Calculated properties

Task: estimate the PBE+D3(BJ) result for HfTaSe$_4$ (P2/m).
Answer: DOS near E$_F$ (about ±0.2 eV) 0.354 states/eV per atom

Q: What does DFT (LDA) give for a (11$\bar{2}$0)-oriented TaPbS$_2$ surface (P6$_3$/mmc) (8.2 Å film) (remark: doubtful)?
A: The DOS near E$_F$ (about ±0.2 eV) is 0.521 states/eV per atom.

Task: estimate the DFT (LDA) result for a (0001) thin film of In (about 14 Å thick, with Ag for the outermost In) (remark: doubtful).
Answer: DOS near E$_F$ (about ±0.2 eV) 0.317 states/eV per atom

Q: What does DFT-PBE give for a (11$\bar{2}$0)-oriented Be surface (P6$_3$/mmc) (10.2 Å film)?
A: The DOS near E$_F$ (about ±0.2 eV) is 0.082 states/eV per atom.

Task: estimate the DFT-PBEsol result for the (010) surface of HfZrTiN3 (Imm2) (8.9 Å film).
Answer: DOS near E$_F$ (about ±0.2 eV) 0.454 states/eV per atom

Task: estimate the DFT-PBEsol result for NaHfGa$_8$ (C2/m).
Answer: DOS near E$_F$ (about ±0.2 eV) 0.337 states/eV per atom

Task: estimate the vdW-DF-cx result for a (0 0 1)-oriented rutile VO$_2$ surface (P4$_2$/mnm) (4.2 Å film).
Answer: DOS near E$_F$ (about ±0.2 eV) 0.357 states/eV per atom, spin polarization around the Fermi energy 98.58 % and largest atomic spin magnetic moment 0.738 Bohr magnetons

Q: What does DFT (LDA) give for a (0001) thin film of TaGe$_2$ (about 9 Å thick, with As for the outermost Ge)?
A: The DOS near E$_F$ (about ±0.2 eV) is 0.446 states/eV per atom.

Q: What does DFT-PBEsol give for a (0001)-oriented SnGe surface (R$\bar{3}$m) (14.1 Å film, hydrogen-capped) (remark: doubtful)?
A: The DOS near E$_F$ (about ±0.2 eV) is 0.025 states/eV per atom.

Task: estimate the DFT-PBE result for a (11$\bar{2}$0)-oriented LaTiAl$_4$ surface (P6/mmm) (6.7 Å film).
Answer: DOS near E$_F$ (about ±0.2 eV) 0.667 states/eV per atom

Q: What does DFT-PBE give for a (11$\bar{2}$0)-oriented WMo$_2$N$_3$ surface (P$\bar{6}$m2) (5.7 Å film)?
A: The DOS near E$_F$ (about ±0.2 eV) is 0.412 states/eV per atom.

Task: estimate the PW91 result for a (0 0 1)-oriented W$_2$Mo surface (I4/mmm) (9.5 Å film).
Answer: DOS near E$_F$ (about ±0.2 eV) 0.973 states/eV per atom

Q: What does DFT-r2SCAN give for the (110) surface of LiIrGa2 (Fm-3m) (6.4 Å film)?
A: The DOS near E$_F$ (about ±0.2 eV) is 0.413 states/eV per atom.

Q: What does DFT-PBEsol give for a (11$\bar{2}$0)-oriented ZrMoN$_2$ surface (P$\bar{6}$m2) (7.5 Å film)?
A: The DOS near E$_F$ (about ±0.2 eV) is 0.715 states/eV per atom.

Task: estimate the DFT-PBEsol result for Heusler LiPd$_2$Ga.
Answer: DOS near E$_F$ (about ±0.2 eV) 0.439 states/eV per atom and average v$_F$ 6.309 10⁵ m/s

Task: estimate the AM05 result for the (10-10) surface of CoNi (R-3m) (5.6 Å film).
Answer: DOS near E$_F$ (about ±0.2 eV) 1.425 states/eV per atom, spin polarization around the Fermi energy -78.02 % and largest atomic spin magnetic moment 1.853 Bohr magnetons

Q: What does r2SCAN+SOC give for a (010) thin film of Pd$_3$P (about 7 Å thick)?
A: The DOS near E$_F$ (about ±0.2 eV) is 0.339 states/eV per atom.

Q: What does DFT-PBEsol give for a (001) film of Co (about 10 Å thick, with Pt for the outermost Co) (remark: doubtful)?
A: The DOS near E$_F$ (about ±0.2 eV) is 1.196 states/eV per atom, the spin polarization around the Fermi energy is -61.37 % and the largest atomic spin magnetic moment is 1.794 Bohr magnetons.

Task: estimate the DFT-PBEsol result for a (1 0 0)-oriented Ag$_3$Sb surface (Pmmn) (9.6 Å film).
Answer: DOS near E$_F$ (about ±0.2 eV) 0.229 states/eV per atom

Q: What does PBE+D3 give for a (1 1 0)-oriented CuAu-type NaBi surface (4.8 Å film)?
A: The DOS near E$_F$ (about ±0.2 eV) is 0.377 states/eV per atom.

Q: What does DFT-PBEsol give for Si$_2$CGe (P$\bar{4}$m2)?
A: The DOS near E$_F$ (about ±0.2 eV) is 0.122 states/eV per atom.

Task: estimate the DFT-PBE result for rock-salt InN (Fm$\bar{3}$m) (remark: doubtful).
Answer: DOS near E$_F$ (about ±0.2 eV) 0.026 states/eV per atom

Task: estimate the DFT-r2SCAN result for a (10$\bar{1}$0)-oriented NiAs-type SnCu surface (14.1 Å film).
Answer: DOS near E$_F$ (about ±0.2 eV) 0.391 states/eV per atom

Q: What does r2SCAN+D3(BJ)-ATM give for a (0 0 1)-oriented rock-salt HfN surface (Fm$\bar{3}$m) (13.6 Å film)?
A: The DOS near E$_F$ (about ±0.2 eV) is 0.272 states/eV per atom.